crystal, symmetry, case, theory, calculated band gap [eV]
Na2Sc2SeTe3, C2, on the lattice of Na2Ga2SeTe3, r2SCAN, 2.27
InCu2Sb2, P-3m1, -, WC, 0.00